[r2SCAN] TlPtAsO₆ (space group P312): V/N = 11.7 Å³ per atom
[HSE06+D3(BJ)] NbW₃S₂Se₆ (space group P6̄m2): computed E_gap = 0.00 eV